HSE06 gives Hg₃BeSeTe₃ (Pmm2, #25) a ΔEf of -0.3 eV/atom.

r2SCAN predicts that body-centered cubic elemental lithium (uniaxially strained by +2.4% along [001], zero transverse strain) has a product of resistivity and electron mean free path in the ab plane of 9.803 10⁻¹⁶ Ω m², a c-axis resistivity–mean free path product of 9.807 10⁻¹⁶ Ω m², a strain energy per atom of 0.385 meV per atom and a longitudinal stress in uniaxial tension (+) or compression (−) of 0.272 GPa.

r2SCAN predicts that Ca3SiO5 (P-43m) (on the lattice of Ca3GeO5) (remark: without LO-TO splitting) has a maximum zone-center phonon frequency (no LO-TO splitting) of 898 1/cm.

PBEsol gives Ba₂TlTaO₆ (Fm3̄m, #225) a lowest zone-centre optic mode frequency (negative when imaginary) of -115.1 1/cm.

PBEsol gives PdCd₃ (Fmmm, #69) an average DOS within approximately ±0.4 eV of the Fermi level of 0.292 states/eV per atom and a frequency of the highest optical mode at Γ in the computed cell of 176.0 1/cm.

PBEsol gives Sc₂PbHfO₆ (R3, #146) a volume of 13 Å³ per atom.

PET-OMat-S (machine-learned potential) gives Ca₄SbCl₅ (Immm, #71) a volume of 29 Å³ per atom.

PBEsol+DMFT predicts that Ti₄Cr₄C₃N (I4mm, #107) has a calculated bandgap of 0.0 eV.

PBEsol0 gives NaGdSe₂ (R3̄m, #166) (remark: without LO-TO splitting) a maximum zone-center phonon frequency (no LO-TO splitting) of 191 1/cm.

HSE06 gives Ta₂Pt₃ (I4/mmm, #139) an average DOS within approximately ±0.2 eV of the Fermi level of 0.561 states/eV per atom.

r2SCAN predicts that NbIr₂Ga (I4/mmm, #139) has an average DOS within approximately ±0.2 eV of the Fermi level of 0.268 states/eV per atom and an average electron speed at the Fermi level of 4.221 10⁵ m/s.

LAK predicts that WRh4 (I4/mmm) has a volume of 15 Å³ per atom.